First-principles data

Boron incorporated on the beryllium sublattice (BBe) in cubic Be₄TeO₇ in F4̄3m, #216 (1 in 16) was studied in PBE (remark: doubtful), where its substitutional energy equals 1.16 eV. Within r²SCAN+rVV10, germanium incorporated on the arsenic sublattice (GeAs) (site 5 of 6) in trigonal In₂AlAs₃ in P3m1, #156 (1 in 24) (remark: doubtful: it includes the strain energy of another functional's geometry) is found to have a substitutional energy of 1.35 eV. Within PET-OMat-S (machine-learned potential), boron incorporated on the beryllium sublattice (BBe) (site 3 of 3) in monoclinic Be₃Te₂S in Cc, #9 (1 in 18) is found to have a substitutional energy of 2.69 eV. Substitutional boron (BC) in a sheet of C (1 in 32) was studied in PBEsol, where its substitutional energy equals 1.23 eV. Within PET-MAD-S 1.6 (machine-learned potential), magnesium incorporated on the strontium sublattice (MgSr) in cubic ordered Ba₀.₇₅Sr₀.₂₅S in Pm3̄m, #221 (1 in 4) is found to have a substitutional energy of 2.69 eV. Niobium incorporated on the tantalum sublattice (NbTa) in cubic perovskite KTaO₃ (1 in 8) was studied in PBEsol, where its substitutional energy equals 0.61 eV. Oxygen incorporated on the nitrogen sublattice (ON) in trigonal Ca₂NCl in P3̄m1, #164 (1 in 9) was studied in LDA (remark: doubtful: it includes the strain energy of another functional's geometry), where its substitutional energy equals -2.56 eV. Bismuth incorporated on the tantalum sublattice (BiTa) in rhombohedral W₂CTa in R3̄m, #166 (1 in 7) was studied in r²SCAN+SOC (remark: doubtful: it includes the strain energy of another functional's geometry), where its substitutional energy equals 2.40 eV. Antimony incorporated on the tellurium sublattice (SbTe) in rhombohedral SnGeSeTe in R3m, #160 (1 in 7) was studied in PBEsol, where its substitutional energy equals 0.77 eV. Within PBE+D3(BJ), germanium incorporated on the gallium sublattice (GeGa) in trigonal In₃GaSe₃S in P3m1, #156 (1 in 4) is found to have a substitutional energy of 1.33 eV. Within AM05, niobium incorporated on the vanadium sublattice (Nb_V) in orthorhombic VWN₂ in Pmm2, #25 (1 in 8) (remark: doubtful: it includes the strain energy of another functional's geometry) is found to have a substitutional energy of 0.38 eV. Cl substituting for O in rutile SnO2 in P42/mnm (1 in 16) was studied in PBEsol, where its substitutional energy equals 3.23 eV.